DFT results

In4NP2As(010) slab in Cm, No. 8, 10.1 Å film by PBEsol => surface energy per unit area 0.56 J m-2
K2CdGeSe2S2 in C2 by SCAN => electron band mass 0.56 m_0
Ti2Ir2Co2ZnGa in P-4m2, No. 115, Hf substituting for Ti (site 2 of 2), 1 in 8 by N12 => electronic DOS in a window of about ±0.4 eV centered on the Fermi energy 0.476 states/eV per atom, spin polarization P close to the Fermi level 36.87 %, net spin magnetisation per cell 4.043 Bohr magnetons, maximum site-projected spin moment 0.554 Bohr magnetons
Co3Ga2Ge2 in Immm, (100) surface, 3.9 Å film by optB88-vdW (remark: doubtful: it includes the strain energy of another functional's geometry) => surface energy per unit area 1.12 J m-2
Ta5Nb3W8 in Cmm2, No. 35 by r²SCAN => electronic DOS in a window of about ±0.4 eV centered on the Fermi energy 0.757 states/eV per atom
Sc3Co2Zn(101) slab in P4/mmm, No. 123, 5.9 Å film by PBEsol => WF 3.49 eV
Cd6S4SeTe in P3m1, neutral Cd vacancy (site 4 of 6), 36-atom cell by r²SCAN+D3(BJ)-ATM (remark: doubtful) => net spin magnetisation per cell 0.378 Bohr magnetons, maximum site-projected spin moment 0.166 Bohr magnetons
CaCu2In in Pmma, (001) surface, 14.3 Å film by HSE06 => calculated E_gap 0.00 eV
Li2AlGaSeTe3 in P1 by PBEsol (remark: doubtful) => electron band mass 0.51 m_0
rock-salt indium monoselenide in Fm-3m, No. 225 by GAM => calculated E_gap 0.00 eV; vs observed: InSe (phase not stated): band gap 1.23 eV (single crystal, 298 K, indirect)
Ag2SnS2Se(100) slab in Cmc21, No. 36, 18.3 Å film by HISS+SOC => IP 6.21 eV
Sr2Pd(101) slab in I4/mcm, No. 140, 5.1 Å film by HSE06 => WF 2.46 eV